Simulation summary

Compound; Space group; System; Method; Remark; Result; expt.
Ge4SiS6; Cc; -; r2SCAN+rVV10; -; ΔH_f -0.30 eV/atom; -
strontium metaborate (SrB2O4); Pbcn; -; DFT-HSE06; -; calculated E_g (direct) 6.93 eV; -
2H-tungsten disulphide; P63/mmc; -; r2SCAN+rVV10; -; "shear modulus μ 43 GPa; elastic modulus 105 GPa"; WS2 (P63/mmc): Young's modulus 302.4 GPa (monolayer)
BaCu5Al; P-3; -; DFT-r2SCAN; -; net spin moment 0.00 μ_B/atom; -
IrPd11Au4Sn13Sb3; P3m1; -; DFT (LDA); -; ΔH_f -0.43 eV/atom; -
Fe2CoNiP8; P1; -; DFT-r2SCAN; the magnetic order is undecided; "maximum local magnetic moment 0.78 μB; magnetic polarization J 0.07 T; absolute spin polarisation at the Fermi level 100 %; E(lowest non-FM order) − E(FM) 0.0 meV per magnetic atom"; -
Ti2NbN4; P-3m1; -; DFT-r2SCAN; -; "shear modulus μ 152 GPa; elastic modulus 388 GPa"; -
CaLaRu4Si4; P4/mmm; -; DFT-r2SCAN; -; "density 6.64 g/cc; signed distance to the hull of all other phases (positive above) 4 meV atom⁻¹; E_coh 5.85 eV/atom; density of states at the Fermi level 0.44 per eV per atom"; -
CsSc3Zr4N8; R-3m; -; r2SCAN+rVV10; -; bulk modulus B 185 GPa; -
Ba3Nd2Ag2O5Te2; Cmc21; -; DFT-r2SCAN; -; ΔH_f -2.42 eV/atom; -
Ni3CoTe8; C2/m; -; DFT-r2SCAN; -; ΔH_f -0.22 eV/atom; -
HfSi5N8; Pnma; -; DFT-HSE06; -; net spin moment 0.00 μ_B/atom; -
CaLaCu4; Imm2; (011) surface plane; RPBE; -; "N adsorption energy (RPBE) -0.90 eV; energy of adsorption of N2 (GGA-RPBE) -0.25 eV; RPBE adsorption energy of N relative to that of N2 -0.65 eV"; -
Sr3B8O13F4; Cm; -; DFT-r2SCAN; -; ΔH_f -3.03 eV/atom; -
RuP; Pnma; (011) surface; the study of adsorption in HSE06 (starting from r2SCAN's structures); -; adsorption energy E_ads of H at the HSE06 level -0.48 eV; -
LiCa3AlAs2S2; P21/c; -; G0W0 with spin-orbit coupling; -; calculated E_g 2.70 eV; -
K2Pt2In; P-3m1; -; r2SCAN+rVV10; -; "density 5.31 g/cc; signed distance to the hull of all other phases (positive above) 63 meV atom⁻¹; E_coh 3.62 eV/atom; density of states at the Fermi level 0.62 per eV per atom"; -
TiCo5; P4/mmm; (113) surface; DFT-r2SCAN; -; surface energy σ 2.41 J m⁻²; -
Ni4Cu4GaAl7; P-43m; element: Cu, hole: whole; r2SCAN, with a whole hole; -; "position of the first maximum in the first derivative of the full-core-hole Cu K-edge XAS spectrum 8994.1 eV; photon energy of the first Cu K-edge NEXAFS peak (FCH) 9009.1 eV; σ_abs at the first Cu K-edge XAS peak (FCH) 0.0245 Mb; Cu K-edge XANES main peak position with a full core hole 9019.0 eV"; -
BaCa3La6Sc4Mg6Ge10H6; P4mm; -; DFT-r2SCAN; -; "density 4.64 g/cc; signed distance to the hull of all other phases (positive above) 39 meV atom⁻¹; E_coh 3.83 eV/atom; density of states at the Fermi level 0.13 per eV per atom"; -
KZr2S3; P-3m1; -; DFT-r2SCAN; -; net spin moment 0.00 μ_B/atom; -
Yb2NiCdSn2; Pmc21; -; DFT-r2SCAN; -; net spin moment 0.00 μ_B/atom; -
KSc6Zr2N9; Cmmm; (010) surface plane; DFT-r2SCAN; -; work function φ 2.28 eV; -
CaYAlTiO6; Pc; -; DFT-r2SCAN; -; "density 4.68 g/cc; signed distance to the hull of all other phases (positive above) 9 meV atom⁻¹; E_coh 6.69 eV/atom"; -
ordered In0.75Ga0.25P; P-4m2; (114) surface plane; r2SCAN+rVV10; -; surface energy σ 0.86 J m⁻²; -
TlNb2S4; R-3m; -; r2SCAN+rVV10; the magnetic order is undecided; "maximum local magnetic moment 0.11 μB; magnetic polarization J 0.03 T; absolute spin polarisation at the Fermi level 24 %; E(lowest non-FM order) − E(FM) 0.0 meV per magnetic atom"; -
Zr2Ge3; Pmmn; (112) surface plane; DFT-r2SCAN; -; work function φ 4.23 eV; -
TcO(PO4); P4/n; -; DFT-r2SCAN; -; net spin moment 0.00 μ_B/atom; -
K2CuCrF6; Fm-3m; -; r2SCAN+U; -; volume per atom 13.6 Å^3/atom; -
Zn4Al6S13; I-43m; -; DFT-r2SCAN; -; "shear modulus μ 24 GPa; elastic modulus 65 GPa"; -
TiMo3C3; Pm-3m; -; DFT-r2SCAN; -; volume per atom 11.2 Å^3/atom; -
Ru7IrB16; Pmm2; -; DFT-r2SCAN; -; bulk modulus B 296 GPa; -